Computed values

* gas-phase dissociation InMe(NH2)2 → InMe(NH2) + NH2: CCSD(T)//ωB97X-D3(BJ) (remark: not checked against measurements) bond dissociation energy D_0 3.18 eV
* gas-phase dissociation InF3(OMe2) → InF3 + Me2O: PBE0-D3(BJ)//ωB97X-D3(BJ) (remark: not checked against measurements) bond dissociation energy D_0 1.12 eV
* the gas-phase dissociation Si(iPr)4 → Si(iPr)3 + iPr: PBE0-D3(BJ)//ωB97X-D3(BJ) (remark: not checked against measurements) bond dissociation energy D_0 3.27 eV
* loss of NH2 from CrO2(NH2)2 to give CrO2(NH2) in the gas phase: B2GP-PLYP-D3(BJ)//ωB97X-D3(BJ) (remark: not checked against measurements; the double hybrid and the other functionals disagree; a structure keeps a stray imaginary mode; spin-contaminated) bond dissociation energy D_0 4.91 eV
* the gas-phase dissociation RuHF3 → RuF3 + H: PBE0-D3(BJ)//ωB97X-D3(BJ) (remark: not checked against measurements; a ground state's spin is unsure) bond dissociation energy D_0 2.14 eV
* reaction H2Se(g) → SeH(g) + H(g): CCSD(T)//ωB97X-D3(BJ) (remark: not checked against measurements) bond dissociation energy D_0 3.30 eV
* loss of CO from MoCl(CO)3 to give MoCl(CO)2 in the gas phase: PBE0-D3(BJ)//ωB97X-D3(BJ) (remark: not checked against measurements; a ground state's spin is unsure) bond dissociation energy D_0 2.00 eV
* gas-phase dissociation InMe2I → InMeI + CH3: CCSD(T)//ωB97X-D3(BJ) (remark: not checked against measurements) bond dissociation energy D_0 2.63 eV
* reaction InH2Cl(g) → InH2(g) + Cl(g): ωB97M-V//ωB97X-D3(BJ) (remark: not checked against measurements) bond dissociation energy D_0 4.22 eV
* gas-phase dissociation HfCl3(OiPr) → HfCl3 + OiPr: ωB97M-V//ωB97X-D3(BJ) (remark: not checked against measurements) bond dissociation energy D_0 5.46 eV
* separation of gas-phase Au(N2) into neutral Au and N2 fragments: r²SCAN-D4//ωB97X-D3(BJ) (remark: not checked against measurements) bond dissociation energy D_0 0.04 eV
* reaction CF3CH=CF2(g) → CF2CHCF2(g) + F(g), parent molecule: 1,1,3,3,3-pentafluoropropene: CCSD(T)//ωB97X-D3(BJ) (remark: not checked against measurements) bond dissociation energy D_0 5.10 eV
* loss of SH from ScCl2(SH) to give ScCl2 in the gas phase: r²SCAN-D4//ωB97X-D3(BJ) (remark: not checked against measurements) bond dissociation energy D_0 4.02 eV
* reaction AuCl(N2)(g) → Au(N2)(g) + Cl(g): r²SCAN-D4//ωB97X-D3(BJ) (remark: not checked against measurements; a ligand is only loosely held, with no true bond) bond dissociation energy D_0 4.49 eV
* gas-phase dissociation ZnEt(NEtMe) → Zn(NEtMe) + C2H5: r²SCAN-D4//ωB97X-D3(BJ) (remark: not checked against measurements) bond dissociation energy D_0 2.76 eV
* reaction GeF2Cl(g) → GeF2(g) + Cl(g): ωB97M-V//ωB97X-D3(BJ) (remark: not checked against measurements) bond dissociation energy D_0 1.56 eV
* the gas-phase dissociation Mo(CF3)Cl5 → Mo(CF3)Cl4 + Cl: ωB97M-V//ωB97X-D3(BJ) (remark: not checked against measurements) bond dissociation energy D_0 1.25 eV
* reaction IrO2I2(g) → IrO2I(g) + I(g): PBE0-D3(BJ)//ωB97X-D3(BJ) (remark: not checked against measurements) bond dissociation energy D_0 0.73 eV
* reaction C2F5CH=CH2(g) → CF3CFCHCH2(g) + F(g), parent molecule: 3,3,4,4,4-pentafluoro-1-butene: B2GP-PLYP-D3(BJ)//ωB97X-D3(BJ) (remark: not checked against measurements) bond dissociation energy D_0 4.35 eV
* gas-phase dissociation MoCpCl2 → MoCpCl + Cl: r²SCAN-D4//ωB97X-D3(BJ) (remark: not checked against measurements) bond dissociation energy D_0 4.03 eV
* gas-phase dissociation guan → CH3CHNC(N(CH3)2)NCH(CH3)2 + CH3, parent molecule: the neutral radical of the N,N'-diisopropyl-2-dimethylamidoguanidinato ligand: B2GP-PLYP-D3(BJ)//ωB97X-D3(BJ) (remark: not checked against measurements) bond dissociation energy D_0 0.71 eV
* gas-phase dissociation ZnH(hmds) → Zn(hmds) + H, hmds: bis(trimethylsilyl)amido: B2GP-PLYP-D3(BJ)//ωB97X-D3(BJ) (remark: not checked against measurements) bond dissociation energy D_0 3.40 eV
* gas-phase dissociation Hguan → (CH3)2CHNHC(N(CH3)2)NC(CH3)2 + H, parent molecule: N,N'-diisopropyl-N'',N''-dimethylguanidine: PBE0-D3(BJ)//ωB97X-D3(BJ) (remark: not checked against measurements) bond dissociation energy D_0 3.52 eV
* reaction AlOCl2(g) → AlCl2(g) + O(g): B2GP-PLYP-D3(BJ)//ωB97X-D3(BJ) (remark: not checked against measurements) bond dissociation energy D_0 4.49 eV
* the gas-phase dissociation SiH2(py) → SiH2 + pyridine, py: pyridine: PBE0-D3(BJ)//ωB97X-D3(BJ) (remark: not checked against measurements) bond dissociation energy D_0 1.45 eV
* gas-phase dissociation Mo(EtCp)(CO) → Mo(EtCp) + CO: r²SCAN-D4//ωB97X-D3(BJ) (remark: not checked against measurements) bond dissociation energy D_0 2.47 eV
* gas-phase dissociation MoCp2Cl → MoCp2 + Cl: r²SCAN-D4//ωB97X-D3(BJ) (remark: not checked against measurements) bond dissociation energy D_0 3.56 eV
* reaction MnO3Cl(g) → MnO3(g) + Cl(g): ωB97M-V//ωB97X-D3(BJ) (remark: not checked against measurements; unsure, as CCSD(T) disagrees; the double hybrid and the other functionals disagree) bond dissociation energy D_0 2.12 eV
* loss of CO from Rh(CO)3(NO) to give Rh(CO)2(NO) in the gas phase: ωB97M-V//ωB97X-D3(BJ) (remark: not checked against measurements) bond dissociation energy D_0 0.80 eV
* the gas-phase dissociation HfCl2Br → HfCl2 + Br: r²SCAN-D4//ωB97X-D3(BJ) (remark: not checked against measurements) bond dissociation energy D_0 4.75 eV
* gas-phase dissociation HfF4(py) → HfF3(py) + F, py: pyridine: PBE0-D3(BJ)//ωB97X-D3(BJ) (remark: not checked against measurements) bond dissociation energy D_0 6.34 eV
* gas-phase dissociation Co(EtCp) → Co + EtCp: B2GP-PLYP-D3(BJ)//ωB97X-D3(BJ) (remark: not checked against measurements) bond dissociation energy D_0 2.87 eV